DFT results

When C<sub>13</sub>H<sub>13</sub>ClCuN<sub>2</sub>O<sub>2</sub> (#2) is calculated with r2SCAN+rVV10, the d<sub>NN</sub>(H–O) is 0.98 Å, the d<sub>NN</sub>(H–C) is 1.08 Å, the d<sub>NN</sub>(N–C) is 1.29 Å, the d<sub>NN</sub>(C–O) is 1.32 Å, the d<sub>NN</sub>(N–Cu) is 1.94 Å and the d<sub>NN</sub>(Cu–Cl) is 2.20 Å.
We ran r2SCAN+U+rVV10 on CrFeCsCl<sub>6</sub> (#5) and found that its E<sub>hull</sub> is 40 meV per atom and its D<sub>calc</sub> is 2.84 g/cm³.
We ran r²SCAN on PtMgP (#26) and found that its ω<sub>p</sub> is 2.60 eV, its root mean square (RMS) electron velocity on the Fermi surface is 5.16 ×10⁵ m/s, its resistivity–mean free path product (ρλ) is 39.8 ×10⁻¹⁶ Ω m², its minimum plasma frequency is 1.64 eV, its ω<sub>p</sub>,max is 3.72 eV and its ρ × λ (best axis) is 20.6 ×10⁻¹⁶ Ω m².
We ran r2SCAN+U on NiTlAtO6 (P312) and found that its solar absorptance of an opaque sample is 80 %, its visible transmittance T<sub>vis</sub> at a film thickness of 10 nm is 69 %, its energy width ΔE of the hyperbolic window is 0.00 eV and its absorptive part ε<sub>2</sub> of the interband dielectric function averaged from 800 to 2500 nm is 1.6.
When PdAg6Au5 (C2/m) is calculated with r²SCAN, the Fermi-level density of states g(E<sub>F</sub>) in the presence of SOC is 0.27 per eV per atom.
We ran r2SCAN+U on WVZn<sub>2</sub>O<sub>6</sub> (#14) and found that its Pugh ratio (K/G) is 2.32, its longitudinal sound velocity is 6.60 km s⁻¹, its v<sub>t</sub> is 3.45 km s⁻¹, its mean acoustic wave velocity is 3.86 km s⁻¹, its characteristic Debye temperature Θ is 528 K and its κ<sub>ph</sub>,min is 1.6 W m⁻¹ K⁻¹.
When Ca3Rh4Al12 (P63/mmc) is calculated with r²SCAN, the Fermi-level density of states is 0.27 per eV per atom.
When Ni<sub>2</sub>VMg (#123) is calculated with r²SCAN, the Fermi-level density of states is 0.63 per eV per atom.
We ran r2SCAN+rVV10 on NaK<sub>3</sub>Rb<sub>2</sub>Cl<sub>6</sub> (#12) and found that its EFG tensor eigenvalue V<sub>zz</sub> for Rb is 1.08 ×10²¹ V/m², its EFG asymmetry parameter η at the Rb site is 0.04, its magnitude of the Rb quadrupole coupling constant is 3.50 MHz, its position of the highest-frequency peak in the rubidium NQR spectrum is 1.75 MHz, its EFG tensor eigenvalue V<sub>zz</sub> for Na is -0.21 ×10²¹ V/m² and its EFG asymmetry parameter η at the Na site is 0.49.
When GaCa<sub>2</sub>SrN (#123) is calculated with r2SCAN+rVV10, the normalized volume derivative of the magnetic moment, (V/M)(dM/dV) is -0.20 and the incompressibility K is 50.3 GPa.
We ran r2SCAN + SOC on Na<sub>2</sub>AsH (#107) and found that its spin-splitting energy ΔE (VB) is 0.00 meV, its energy separation of the spin-split conduction bands is 0.00 meV and its spin-splitting strength α in the conduction band is 0.14 eV Å.
We ran r²SCAN on MnZn<sub>4</sub>Se<sub>5</sub> (#160) and found that its Pugh ratio (K/G) is 2.40, its longitudinal sound velocity is 4.36 km s⁻¹, its v<sub>t</sub> is 2.25 km s⁻¹, its mean acoustic wave velocity is 2.52 km s⁻¹, its characteristic Debye temperature Θ is 264 K and its κ<sub>ph</sub>,min is 0.61 W m⁻¹ K⁻¹.